{"compound": "CH₃NHC(a) → CH₃NC(a) + H(a) on the Mo(110) facet", "method": "harmonic transition-state theory on optB88-vdW//rev-vdW-DF2", "remark": "the same calculation in rev-vdW-DF2 missed its lab check on barriers", "base-10 logarithm of the forward reaction rate constant in s⁻¹ at 200 °C": 3.6, "base-10 logarithm of the forward reaction rate constant in s⁻¹ at 300 °C": 5.3, "base-10 logarithm of the forward reaction rate constant in s⁻¹ at 400 °C": 6.5, "log10 of the reverse rate constant in s⁻¹ at 300 °C, per site at unit coverages": -2.0}
{"compound": "NiCl₂(101̄4) surface", "system": "reaction Ni* + 2 Cl* + Hdmae(g) → Ni vacancy + NiCl(dmae)(g) + HCl(g) (dmae = 2-dimethylaminoethoxide) at a top Ni atom (originally bonded to 5 Cl), surface area of 1.44 nm² per cell", "method": "HSE06-D3(BJ)//r2SCAN+rVV10", "remark": "r2SCAN+rVV10 missed its lab check on which materials etch", "overall reaction energy per removed atom [eV]": 3.06}
{"compound": "the aqueous cleavage of the Ge-H bond of Ge(OH)3-H by HF", "system": "3 further explicit waters, etchant at 1 mol/L, an alternative to the lowest path found, associative path", "method": "PBE0-D3(BJ)/SMD//B3LYP-D4", "remark": "this method missed its lab check; ωB97M-V's barriers for Ge and SiGe are far above those from measured etch rates", "effective activation Gibbs energy at 25 °C (maximum rise above the lowest preceding minimum, reactants included) [kJ mol⁻¹]": 122.0}
{"compound": "clean (0001) facet of Co", "system": "inhibitor layer of butanethiol (bound by BuSH → C4H9S* + ½ H2), A = 1.47 nm² per cell", "method": "r2SCAN+rVV10", "remark": "this method missed its lab check on layers' densities and losses", "ΔE_rxn per added molecule, 0 → 0.7 nm⁻² [eV]": -2.10, "ΔE_rxn per added molecule, 0.7 → 1.4 nm⁻² [eV]": -2.06, "ΔE_rxn per added molecule, 1.4 → 2 nm⁻² [eV]": -2.08, "ΔE_rxn per added molecule, 2 → 2.7 nm⁻² [eV]": -2.13, "ΔE_rxn per added molecule, 2.7 → 3.4 nm⁻² [eV]": -1.83, "ΔE_rxn per added molecule, 3.4 → 4.1 nm⁻² [eV]": -1.83}
{"compound": "4H-SiC", "system": "complex formed by Cl on the C site and Si on the C site, 4H polytype, charge +1, Cs symmetry, local vibrational mode: the highest of 3, in a phonon gap", "method": "PBEsol at r2SCAN's lattice", "remark": "its lab check passed, but had no case like this; the structure may be metastable in r2SCAN", "harmonic vibrational frequency [cm^-1]": 674}
{"compound": "gaseous WS3", "system": "name: tungsten trisulfide", "method": "ωB97X-D3(BJ)", "harmonic frequency 1 of 6 (lowest to highest) [cm^-1]": 157, "harmonic frequency 2 of 6 (lowest to highest) [cm^-1]": 190, "harmonic frequency 3 of 6 (lowest to highest) [cm^-1]": 190, "harmonic frequency 4 of 6 (lowest to highest) [cm^-1]": 564, "harmonic frequency 5 of 6 (lowest to highest) [cm^-1]": 564, "harmonic frequency 6 of 6 (lowest to highest) [cm^-1]": 584}
{"compound": "Ti-adsorbed hcp Ru(101̄0) surface with one Ti adatom per surface cell", "system": "cut leaving the top layer 0.78 Å over the layer below, lateral cell area 92 Å²", "method": "LAK + Boltzmann transport", "remark": "the same calculation in r2SCAN missed its lab check", "surface diffuseness 1 − p (0 = fully specular)": 0.709, "resistivity size-effect coefficient per surface, Δρ × t, thick-film limit, average over current directions [μΩ cm nm]": 4.79, "one surface's contribution to (ρ − ρ_0)d in a thick film with current along [12̄10] [μΩ cm nm]": 6.09, "one surface's contribution to (ρ − ρ_0)d in a thick film with current along [0001] [μΩ cm nm]": 3.49, "diffuse scattering cross section per defect [Å²]": 23.3, "defect-induced increase in the resistivity-thickness product, scaled to a defect density of 1 nm⁻² [μΩ cm nm]": 1.58}
{"compound": "the sixth intermediate in the aqueous cleavage of the Si-N bond of Si(NH2)3-NH2 (a cluster model of silicon nitride) by HF with H3O⁺", "system": "3 further explicit waters, etchant at 1 mol/L, its parts already together, associative path; at this point: adduct", "method": "ωB97M-V/SMD//B3LYP-D4", "WBI of the Si–N bond to the leaving group": 0.46, "net atomic charge of the silicon centre from intrinsic atomic orbitals [e]": 1.79, "IAO atomic charge on the departing N atom [e]": -0.75}
{"compound": "unsupported 8-cation-layer (101) slab cleaved from ferroelectric o-Hf₀.₅Zr₀.₅O₂ (Pca21)", "system": "spontaneous polarization along c, Hf/Zr/Hf/Zr plane sequence, top and bottom surfaces each with 3 H₂O added per 37 Å²", "method": "r2SCAN+rVV10", "remark": "not checked against measurements; it may have no barrier to the lower form; sensitive to the arrangement of H; only metastable; the k-mesh can miss a band edge", "IE (positive polar face) [eV]": 3.79, "ionisation potential at the negatively polarised face [eV]": 6.64, "EA of the positively polarized surface [eV]": 0.87, "depth of the conduction band minimum below the vacuum level of the negative polar face [eV]": 3.72, "calculated band-gap energy (counting any surface states) [eV]": 2.9}
{"compound": "oxygen-deficient Al-doped rutile TiO₂ (4 Ti-site Al and 2 O vacancies in 16 f.u.)", "system": "most stable configuration found, fully relaxed cell", "method": "DFT-LDA", "remark": "not checked against measurements", "energy relative to 0.75 rutile TiO2 + 0.125 corundum Al2O3 [meV per formula unit]": 178.1}
{"compound": "gas-phase dissociative electron attachment e⁻ + PH2(OtBu) → PH2 + OtBu⁻", "method": "PBE0-D3(BJ)//ωB97X-D3(BJ)", "remark": "not checked against measurements", "thermochemical threshold at 0 K [eV]": 1.52}
{"compound": "cubic Sc₂O₃", "space_group": "Ia3̄, #206", "system": "Mo on the Sc site, Wyckoff 8a site, 6-fold coordinated by O, mean neighbour distance 2.12 Å", "method": "r2SCAN meta-GGA", "remark": "the spin is unsure", "local magnetic moment on the Mo atom in charge state +1, within its PAW sphere [μB]": 1.67, "local magnetic moment on the Mo atom in charge state 0, within its PAW sphere [μB]": 2.48, "local magnetic moment on the Mo atom in charge state -1, within its PAW sphere [μB]": 1.97}